Calculated properties

ringwoodite (Mg2O4Si) was studied in r²SCAN, where its net magnetic moment equals 0.00 μB/atom.